We ran RPBE at r2SCAN's lattice on F on N's site next to Fe on Ga's site in wurtzite GaN (P63mc) (charge +1, Cs symmetry) and found that its average distance between the defect F atom and 3 neighboring Ga atoms is 2.102 Å.